DFT results

| Compound | Case | Method | Remark | Result |
|---|---|---|---|---|
| B/P co-doped amorphous silica (3 B and 2 P per 14 Si, Si₂₈B₆P₄O₇₅ supercell) | one NH3 molecule, at the saddle point in the ring of 5 Si, 1 B, 1 P and 7 O atoms forming one cell's bottleneck, centered 2.14 Å from the closest atom of the undeformed glass, with a closest contact of 2.12 Å between H and O | r²SCAN+rVV10 | the glass is a bond-switching model; a lower path may be missing | harmonic wavenumber of the guest with the glass held still (7th highest mode) 570 cm-1; harmonic wavenumber of the guest with the glass held still (8th highest mode) 540 cm-1; harmonic wavenumber of the guest with the glass held still (9th highest mode) 340 cm-1; harmonic wavenumber of the guest with the glass held still (10th highest mode) 300 cm-1; harmonic wavenumber of the guest with the glass held still (11th highest mode) 220 cm-1 |
| carbon-doped oxide (SiCOH) with one CH3 for every three Si (amorphous Si₃₀C₁₀O₅₅H₃₀ model) | one NO molecule, static structure, most stable location in one simulation box, center-to-nearest-atom distance in undisturbed glass: 2.65 Å, shortest contact: O···H 2.68 Å | r²SCAN+rVV10 | the glass is a bond-switching model; the search can miss sites where the gas takes an electron or reacts | harmonic wavenumber of the guest with the glass held still (highest mode) 1980 cm-1; harmonic wavenumber of the guest with the glass held still (2nd highest mode) 130 cm-1; harmonic wavenumber of the guest with the glass held still (3rd highest mode) 90 cm-1; harmonic wavenumber of the guest with the glass held still (4th highest mode) 80 cm-1; harmonic wavenumber of the guest with the glass held still (5th highest mode) 50 cm-1 |
| densified glassy SiO₂ | one NO molecule, at one cell's bottleneck, in a ring of 8 Si and 8 O atoms, centred 1.93 Å from the nearest atom of the undisturbed glass, closest contact O to O 2.39 Å, at the transition state | r²SCAN+rVV10 | the glass is a bond-switching model; the search can miss sites where the gas takes an electron or reacts | harmonic wavenumber of the guest with the glass held still (highest mode) 1970 cm-1; harmonic wavenumber of the guest with the glass held still (2nd highest mode) 350 cm-1; harmonic wavenumber of the guest with the glass held still (3rd highest mode) 270 cm-1; harmonic wavenumber of the guest with the glass held still (4th highest mode) 230 cm-1; harmonic wavenumber of the guest with the glass held still (5th highest mode) 160 cm-1 |
| amorphous phase of HfSiO₄ | one H2 molecule, static structure, most stable location in one simulation box, center-to-nearest-atom distance in undisturbed glass: 3.12 Å, shortest contact: H···O 2.76 Å | r²SCAN+rVV10 | a learned potential made the glass | harmonic wavenumber of the guest with the glass held still (highest mode) 4320 cm-1; harmonic wavenumber of the guest with the glass held still (2nd highest mode) 340 cm-1; harmonic wavenumber of the guest with the glass held still (3rd highest mode) 220 cm-1; harmonic wavenumber of the guest with the glass held still (4th highest mode) 140 cm-1 |